Crystal  System  Theory  Bond length d(Hf-O) [Å]  Shortest Hf–C bond length [Å]  Longest Hf–C bond length [Å]  z coordinate relative to the highest non-hydrogen atom of the slab without adsorbate [Å]
β-Si3N4 (0001) facet functionalized with NH2 at 6.0/nm² and NH at 6.0/nm²  Hf atom (in a molecule with no bond to the surface; bonded to O and 11 C) of intact adsorbed Hf(MeCp)2Me(OMe), adsorption density 0.67 nm⁻²  r²SCAN+rVV10  1.93  2.25  2.56  4.0